- Mg$_5$Pd$_4$Pt intermetallic (P4/mmm), shear strain of +3.38% between the [100] and [001] directions: r2SCAN meta-GGA mean nearest-neighbor separation 2.695 Å, shortest Pd–neighbor distance in the first coordination shell 2.692 Å, distance from palladium to the furthest atom in its first coordination sphere 3.374 Å